Computed values

compound, system, theory, remark, result
β-Si3N4(0001) surface with 6.0 NH2 groups and 6.0 NH groups per nm², "etch step (*N)2(*NH)HfF + HF(g) + H2O(g) → (*N)2HfF2···*NH2 + H2O(g) (HF adding across the Hf-N back bond (to *NH), with H2O as the proton's relay; Hf in place of the reacting Si atom; the site also has a dative bond to *NH), supercell cross-section 1.50 nm²", RPBE//r2SCAN+rVV10, not checked against measurements, "co-adsorption energy of both molecules before reaction (negative if bound) -0.26 eV; reaction energy (from the separated reactants to the separated products) -1.02 eV; reaction energy (from the separated reactants to the adsorbed products, before desorption) -0.77 eV; desorption energy of the gaseous product -0.25 eV"
"OH-terminated α-cristobalite SiO2(101), 4.9 single SiOH/nm²", "reaction O-Ru(C5H5)* + H2O + H2O → O-Ru(OH)* + CpH + H2O (co-reactant's ligand exchange; following O-H* + RuCp2 → O-Ru(C5H5)* + CpH; the grafted Ru is bonded to one O and one OH of the surface), periodic surface cell, 1.63 nm²", HSE06-D3(BJ)//r2SCAN+rVV10, not checked against measurements, "co-adsorption energy of both molecules before reaction (negative if bound) -1.57 eV; reaction energy (from the separated reactants to the separated products) 2.57 eV; reaction energy (from the separated reactants to the separated products, at the best site found) 2.18 eV"
"H-terminated Si(100)-(2×1), one H per dimer atom", "etch step (*Si)2(*SiH)SiH + HF(g) + H2O(g) → (*Si)2(*SiH)SiF + H2(g) + H2O(g) (HF replacing H, with H2O as the proton's relay), 1.18 nm^2 surface supercell", ωB97M-V//r2SCAN+rVV10 with a CCSD(T) cluster correction, not checked against measurements, "co-adsorption energy of both molecules before reaction (negative if bound) -0.65 eV; reaction energy (from the separated reactants to the separated products) -0.91 eV; reaction energy (from the separated reactants to the adsorbed products, before desorption) -1.33 eV; desorption energy of both gaseous products 0.41 eV"